| compound | space group | system | functional | remark | result |
|---|---|---|---|---|---|
| Cu2ZnSiSSe3 | Cm | (010) surface, 15.4 Å film | HSE | - | electron affinity 3.92 eV |
| (110) tetragonal AuVNb2 surface | No. 123 | 6.8 Å thick layer | r²SCAN | - | work function 4.39 eV |
| (100) tetragonal In2AuNi2 surface | No. 127 | 13.7 Å thick layer | BEEF-vdW | doubtful: it includes the strain energy of another functional's geometry | surface energy 1.24 J/m² |
| Ba2CdTeO6 | Fm-3m | (110) surface, 5.9 Å film | HISS+SOC | - | ionization energy 7.11 eV |
| L12 PdCu3 | Pm-3m | Li substituting for Cu, 16.7% Li | rev-vdW-DF2 | - | density of states within about 0.4 eV of the Fermi level 0.311 states/eV per atom |
| (110) tetragonal TiHf2Mg2 surface | No. 139 | 8.5 Å thick layer | HSE | doubtful: it includes the strain energy of another functional's geometry | surface energy 1.51 J/m² |
| hexagonal silica | No. 182 | Mg_Si, 1 of 12 replaced | r²SCAN | - | lattice constant a 5.098 Å; lattice constant c 8.711 Å; mean distance from the doped site to its 4 nearest neighbours 1.914 Å; change in volume per atom 4.232 % |
| monoclinic Ti3SiO8 | No. 10 | Bi_Si, 1 of 4 replaced | HSE | - | theoretical widest gap near the Fermi level 1.149 eV; theoretical gap between filled and empty levels 0.923 eV; net spin moment of the cell 1 μB; largest spin moment on one atom 0.171 μB |